DFT results

[rev-vdW-DF2] B2H6/(2×1)-O/Mo(110) with half a monolayer of threefold-site O, intact molecule, surface coverage 0.89 nm^-2 (remark: at best metastable, as a reacted form is lower in r2SCAN+rVV10): shortest adsorbate–surface H–Mo distance = 2.13 Å